Simulation summary

compound & case & method & remark & initial-state part of the Si 2p shift (relative to the same atom without the defect) [eV] & final-state (screening) part of the Si 2p shift (relative to the same atom without the defect) [eV] \\
\hline
SiO2 on the {0001} faces of 4H-SiC & Si atom (bonded to 4 C at 1.84 to 1.88 Å; bonded to the added C; 5.8 Å into the 4H-SiC from the interface at the Si face (0001) of 4H-SiC) at interstitial C (charge +1; spin moment 1 μB; 6.8 Å into the 4H-SiC from the interface at the Si face (0001) of 4H-SiC) in a stack & PBEsol ΔSCF on HSE06 geometries & atoms' shifts narrowly missed their lab check; one small model of the interface; the frozen core made Si's shifts 12% too large in test molecules & 0.53 & -0.10 \\